| compound | space group | system | functional | substitution energy [eV] |
|---|---|---|---|---|
| AuScO2 | R-3m | Pb substituting for Sc, 1 in 7 | MACE-MPA-0 (machine-learned potential) | 6.89 |